Calculated properties

formula & space group & case & method & remark & result \\
\hline
orthorhombic MoSSe & No. 62 & two-dimensional structure, number of layers: 4 & r2SCAN+D3(BJ)-ATM & - & calculated smallest direct gap 1.598 eV \\
Janus PtSSe & P3m1 & sheet, 2 layers & DFT-LDA & doubtful & CBM depth below vacuum 5.52 eV \\